First-principles data

compound	symmetry	theory	result
MgPd₂Zn	P4/mmm	DFT (PBEsol)	volume 14.6 Å³ per atom
ZnSn₂O₅	Cmcm	SevenNet-l3i5 (machine-learned potential)	formation energy -1.53 eV per atom